Computed values

KF (Fm-3m), (001) surface, 10.8 Å film; HSE06@PBE; IP: 7.78 eV; vs expt.: KF (Fm-3m): ionisation energy = 10.44 eV (photoelectric threshold)
Ti2GeSi3 (P2/c); WC; DOS within ~0.4 eV of E_F: 0.356 states/eV per atom
N2TaW(010) surface (Pmc21, no. 26), 5.8 Å film; PET-MAD-S 1.6 (machine-learned potential); surface energy: 2.70 J/m2
MoWS4 (Cm), sheet, 2 layers; LDA (remark: doubtful); conduction-band effective mass: 0.75 mₑ
BaO6SrZr2 (I-42m, no. 121), substitutional tantalum impurity at the zirconium site, 1 in 8; r2SCAN; energy of substitution: 2.48 eV
CoFe2Ni (P4/mmm, no. 123); PBE; magnetic moment per atom: 1.58 μB/atom
GaInPt(110) surface (F-43m, no. 216), 8.7 Å film; PET-OMat-S (machine-learned potential); surface energy: 0.69 J/m2
MnSe(001) surface (Fm-3m, no. 225), 12.8 Å film; r2SCAN; DOS within ~0.2 eV of E_F: 0.390 states/eV per atom; spin polarization near E_F: 14.45 %; maximum spin magnetic moment on a single atom: 4.335 μB
Br6Cd2CsRb (Fm-3m, no. 225); AM05 (remark: doubtful); harmonic average of the effective mass of holes over crystal directions: 1.190 mₑ
PtS2 (P-3m1, no. 164), 2D slab, 2 layers; HSE06; calculated E_g (direct): 1.924 eV
HfSn2S4Se2 (Cm); LDA (remark: doubtful); harmonic average of the effective mass of holes over crystal directions: 0.544 mₑ
Bi2Sb2SeTe5, neutral vacant bismuth site (next to 2 Se and 4 Te) in a sheet, 20-atom cell; RPBE (remark: doubtful); calculated largest E_g near the Fermi energy: 0.275 eV
ZrO2 (P42/nmc), (100) surface, 7.2 Å film; PBE; electron affinity (EA): 2.47 eV; vs expt.: ZrO2 (phase not stated): electron affinity = 2.5 eV
S4SnV (P2/m, no. 10), 2D slab, 2 layers; r2SCAN; workfunction: 6.26 eV
WMoO4 (Cm); PET-OMAD-S+D3(BJ) (machine-learned potential); isotropic shear modulus μ (Hill approximation): 59.12 GPa; polycrystalline Young's modulus (Hill): 148.8 GPa; polycrystalline Poisson's ratio ν (Hill average): 0.258
AlBSb2(11-20) surface (R3m, no. 160), 8.1 Å film; PBE; surface energy: 0.43 J/m2
Hg2S4SeZn3 (Cm, no. 8), neutral antisite zinc on the mercury sublattice (next to 4 S), 30-atom cell, from the pure elements; PET-OMAD-S (machine-learned potential); defect formation enthalpy ΔH_f: -1.35 eV
chalcopyrite GeMgP2(110) surface, 6.2 Å film; SCAN; electron affinity (EA): 4.77 eV
NiSi2Ti(100) surface (Pmn21, no. 31), 7.6 Å film; LDA; surface energy: 1.78 J/m2
CdHgS2(11-20) surface (R3m, no. 160), 8.4 Å film; PBEsol; calculated E_g (direct): 1.086 eV
MoSe3TeW (Imm2, no. 44), neutral vacant tungsten site (next to 2 Se and 4 Te), 24-atom cell, from the pure elements; MACE-MPA-0+D3(BJ) (machine-learned potential); defect formation enthalpy ΔH_f: 1.72 eV
B4CoMn (Pmm2, no. 25); PBEsol; lattice parameter a: 2.811 angstrom; b-axis lattice constant: 4.344 angstrom; unit-cell parameter c: 3.749 angstrom; mass density: 5.698 g/cm^3; ⟨d_NN⟩: 1.878 angstrom; shortest interatomic distance: 1.786 angstrom
B1 MgO(001) surface, 4.2 Å film; HSE06@PBE; electron affinity (EA): 1.60 eV; vs expt.: MgO (Fm-3m): electron affinity = 1 eV
Al2CTe (R3m), (11-20) surface, 5.4 Å film; PBEsol; ⟨d_NN⟩: 2.095 angstrom; extent of the slab's atomic coordinates along the surface normal: 4.521 angstrom; shortest interatomic distance: 1.866 angstrom